{"formula": "extra titanium atom in organosilicate glass (SiCOH) in which every Si bears one methyl group", "case": "net charge +2, mean of per-cell minimum-energy sites", "xc": "DFT-r2SCAN", "remark": "this method missed its lab check; the glass is a bond-switching model", "separation of the titanium atom from its closest neighbor [Å]": 2.18}
{"formula": "Ge", "sg": "Fd-3m", "case": "Ti_Ge at the 90° Shockley partial, Burgers vector 1/6⟨112⟩, line along ⟨110⟩, glide plane (111), core structure: glide set, with the single-period reconstruction, one defect per 16.1 Å of line", "xc": "DFT-r2SCAN", "dNN(Ti) at the dislocation core, q = 0 [Å]": 2.52, "Löwdin charge on Ti at the dislocation core in charge state 0 [e]": 0.83, "separation between the most favourable binding site and the centre of the dislocation core in charge state 0 [Å]": 1.1, "excess Voronoi volume of its most stable site in the clean dislocation core, for charge state 0 [%]": -0.6}